Calculated properties

Calculations on a (0001)-oriented hexagonal Ga2Au2Sb surface (P63/mmc, hexagonal) (12.8 Å film) with HISS+SOC (remark: doubtful: it includes the strain energy of another functional's geometry) yield a surface energy σ of 0.7 J/m2.

Calculations on a thin film exposing the (110) face of AlOs (about 11 Å thick, with Fe for the outermost Os) with PBEsol+SOC yield a computed electronic band gap of 0.0 eV.

With PBEsol, we obtain for a (100)-oriented tetragonal In3Pd4Hf surface (I4/mmm, tetragonal) (9.3 Å film) a surface energy σ of 1.2 J/m2.

Calculations on a thin film exposing the (10-10) face of CuCoRu (about 9 Å thick, with Pd for the outermost Cu) with HSE06 (remark: doubtful) yield a work function φ of 4.4 eV.